compound & symmetry & case & functional & remark & result \\
\hline
tetragonal WPt$_{4}$ & I4/m & - & EAM (force field) & - & volume 15.7 Å³/atom \\
In2GaP2Sb & Cm & - & r2SCAN & - & volume 26.6 Å³/atom \\
trigonal ordered PtS$_{0.2}$Se$_{1.8}$ & P3m1 & neutral native selenium interstitial, 45-atom cell & rVV10 & doubtful & density of states within about 0.4 eV of the Fermi level 0.268 states/eV per atom \\
(001) orthorhombic SrAg$_{2}$GeS$_{4}$ surface & I222 & 11.4 Å film & mBEEF & - & electron affinity 3.82 eV \\
cubic La$_{2}$Sn$_{2}$O$_{7}$ & Fd$\bar{3}$m & substitutional barium on the lanthanum site, 1 in 8 & HSE06 & doubtful & net spin moment of the cell 0.998 μB \\
monoclinic Fe$_{2}$Ni$_{3}$ & C2/m & - & r2SCAN & - & longitudinal speed of sound in a polycrystal 5.863 km/s; transverse speed of sound in a polycrystal 2.917 km/s; elastic Debye temperature 437.1 K \\
(110) orthorhombic YRhGe surface & Pnma & 9.1 Å film & PBEsol & - & calculated band gap 0.00 eV \\
Mg3BN3 & P4/mmm & (110) surface, 10.9 Å film & r2SCAN & - & electron affinity 2.94 eV \\
(110) tetragonal Hf$_{2}$NbAg surface & P4/mmm & 9.5 Å film & HISS & doubtful: it includes the strain energy of another functional's geometry & surface energy 2.01 J/m2 \\
ZnAl2Se4 & I-42m & (101) surface, 14.6 Å film & sX-LDA & - & ionization potential 6.70 eV \\
CsSrCl3 & P4/mbm & Se substituting for Cl (2-fold site), 1 in 18 & M05-2X & - & calculated gap between filled and empty levels 4.468 eV; net spin moment of the cell 1 μB \\
cubic Mn$_{7}$Fe & Fm$\bar{3}$m & substitutional cobalt on the manganese site (next to 12 Mn), 1 in 28 & PBEsol & - & density of states within about 0.4 eV of the Fermi level 1.425 states/eV per atom; spin polarisation near the Fermi level -4.98 %; largest spin moment on one atom 1.197 μB \\